formula	space group	case	functional	remark	result	expt.
Gd1 Pd2 Si1(001) surface	#62	8.3 Å thick film	hybrid DFT (HSE06)	-	density of states within about 0.2 eV of the Fermi level 0.325 states/eV per atom; spin polarisation near the Fermi level 23.07 %; largest spin moment on one atom 7.173 μB	-
Cl2 Co1 O2 Sr2	#139	-	BEEF-vdW	-	density of states within about 0.4 eV of the Fermi level 0.317 states/eV per atom; spin polarisation near the Fermi level -73.29 %; largest spin moment on one atom 2.191 μB	-
Cr1 F1 O4 P1	#15	Cl_O (site 1 of 2), on 1 of 16 sublattice sites	DFT (r2SCAN)	-	net spin moment of the cell 9 μB; largest spin moment on one atom 2.107 μB	-
Ag7 Au4	#187	Pt_Au (11-fold site), on 1 of 16 sublattice sites	optB88-vdW	doubtful: it includes the strain energy of another functional's geometry	substitution energy 0.14 eV	-
Hf1 Pt9 Sn2	#123	Hf_Pt^× (site 2 of 4), 24-atom supercell, elemental reference states	hybrid DFT (HSE06)	doubtful: it includes the strain energy of another functional's geometry	formation energy -0.81 eV	-
Cd6 S1 Se4 Te1	#21	-	DFT (r2SCAN)	-	mean electron effective mass 0.10 m_e	-
Pd12 Ti3 Y1	#123	B_i^×, 32-atom supercell, elemental reference states	DFT (LDA)	doubtful: it includes the strain energy of another functional's geometry	formation energy 0.16 eV	-
MgCdSTe	I212121	Cl substituting for S, 1 in 8	DFT (r2SCAN)	-	substitution energy 0.80 eV	-
Au3 In3 Ni3 Pd1	#156	v_Au^× (next to 3 Au, 3 In and 5 Ni), 30-atom supercell	DFT-PBEsol	-	density of states within about 0.4 eV of the Fermi level 0.590 states/eV per atom	-
zinc telluride (ZnTe)	#136	-	hybrid DFT (HSE06)	-	computed smallest direct gap 2.247 eV	ZnTe (cubic, F-43m): band gap = 2.2 eV (298 K)
FeCo3Ga4	P4/mmm	-	AM05	-	density of states within about 0.4 eV of the Fermi level 0.692 states/eV per atom; spin polarisation near the Fermi level -9.51 %; largest spin moment on one atom 0.237 μB	-
OsOCl2	Immm	-	rVV10	-	density of states within about 0.4 eV of the Fermi level 0.219 states/eV per atom	-
Bi1 O6 Pt1 Ra1	#149	v_O^×, 27-atom supercell	DFT (r2SCAN)	-	density of states within about 0.4 eV of the Fermi level 0.526 states/eV per atom	-
Sr2Zn4GeSi3	P-4m2	neutral Si-on-Zn antisite (site 3 of 3), 30-atom cell, from the pure elements	SevenNet-l3i5 (machine-learned potential)	-	formation energy 0.53 eV	-
Hf4GaAsN2	P-6m2	neutral Hf interstitial, 32-atom cell, from the pure elements	hybrid DFT (HSE06)	doubtful: it includes the strain energy of another functional's geometry	formation energy 2.51 eV	-
Hf1 S4 Sn1	-	P_S (next to 1 Hf and 2 Sn) in a sheet, with 12.5% phosphorus	DFT (LDA)	doubtful	electron affinity 6.15 eV	-